Computed values

According to r²SCAN, Li3Sm2DyS6 (space group C2/m) has an electron mass (along b) of 0.45 m_e, an electron mass (along a) of 0.45 m_e and an electron mass (normal to the ab plane) of 0.54 m_e.

According to r²SCAN, Ca3ScSn12 (space group P4/mmm) has a states at the Fermi level per eV per atom of its element (Ca 3d) of 0.20, a states at the Fermi level per eV per atom of its element (Sc 3d) of 0.65, a states at the Fermi level per eV per atom of its element (Sn 5s) of 0.044 and a states at the Fermi level per eV per atom of its element (Sn 5p) of 0.26.